{"formula": "NbV2Ge6", "sg": "C222", "case": "-1.5% biaxial strain in the (010) plane", "xc": "OFR2", "electronic density of states near the Fermi level (within about 0.2 eV) [states/eV per atom]": 0.518}